DFT results

Task: estimate the r²SCAN result for TmHg<sub>2</sub>Zn (Fm-3m, No. 225).
Answer: ΔE<sub>f</sub> -0.34 eV per atom

Task: estimate the r²SCAN result for ZrSiO (P4/nmm, No. 129).
Answer: calculated density 5.66 g/cc, energy above the lowest-energy combination of other phases 260 meV per atom, E<sub>coh</sub> per atom 6.34 eV per atom and electronic DOS g(E<sub>F</sub>) 0.18 per eV per atom

Task: estimate the r²SCAN result for Th<sub>3</sub>Ru<sub>2</sub>Al<sub>4</sub> (P-6, No. 174).
Answer: ΔE<sub>f</sub> -0.60 eV per atom

Q: What does r²SCAN+rVV10 give for Li<sub>5</sub>InO<sub>4</sub> (C2/m, No. 12)?
A: The cell volume per atom is 9.0 A^3/atom.

Q: What does r²SCAN+D4 give for Pt3O6(NO2)(NO3) (P312)?
A: The ΔE<sub>f</sub> is -0.36 eV per atom.

Task: estimate the r²SCAN+rVV10 result for tungsten difluoride dioxide (WO<sub>2</sub>F<sub>2</sub>) (Fmm2, No. 42).
Answer: net magnetic moment μ 0.00 μB/atom

Task: estimate the r²SCAN, of the electrons alone, at long wavelengths result for Na<sub>3</sub>PaTe<sub>4</sub> (Cmmm, No. 65).
Answer: linear birefringence 0.488 and refractive index 2.625

Q: What does PBEsol give for TiFeCoAl (P4/nmm, No. 129)?
A: The ΔE<sub>f</sub> is -0.60 eV per atom.

Q: What does a calculation of effective masses (r²SCAN on HSE06's structure, without spin-orbit coupling) give for ordered In<sub>0.75</sub>Al<sub>0.25</sub>As<sub>0.25</sub>P<sub>0.75</sub> (Pmm2, No. 25)?
A: The mean hole effective mass m<sub>h</sub>* is 0.39 mₑ, the m*<sub>DOS</sub>,e is 0.11 mₑ, the m*<sub>e</sub> along the lightest axis is 0.11 mₑ, the m*<sub>e</sub> along the heaviest axis is 0.16 mₑ, the splitting between the lowest and next conduction bands at the conduction band minimum is 0.54 eV and the hole DOS mass is 1.39 mₑ.

Q: What does a calculation of effective masses (r²SCAN on HSE06's structure, without spin-orbit coupling) give for thallium(I) arsenate (Tl<sub>3</sub>AsO<sub>4</sub>) (Imm2, No. 44)?
A: The lowest hole effective mass in any crystal direction is 1.53 mₑ, the maximum eigenvalue of the hole effective-mass tensor is 8.51 mₑ, the energy separation between the highest and second-highest valence bands at the VBM k-point is 0.38 eV, the smallest splitting between the lowest and next conduction bands near the conduction band minimum is 1.32 eV and the minimum VB1–VB2 splitting over states near the VBM is 0.29 eV.

Task: estimate the r²SCAN, of the electrons alone, at long wavelengths result for α-platinum dioxide (P-3m1, No. 164).
Answer: linear birefringence 1.227 and refractive index 2.821

Q: What does LDA give for GaHfTc4 (Cmmm)?
A: The TD-DFT optical penetration depth δ<sub>p</sub> at λ = 30.4 nm is 9.4 nm, the TD-DFT optical penetration depth δ<sub>p</sub> at λ = 58.4 nm is 7.0 nm, the R(30.4 nm) from TDDFT is 1.62 % and the R(58.4 nm) from TDDFT is 24.8 %.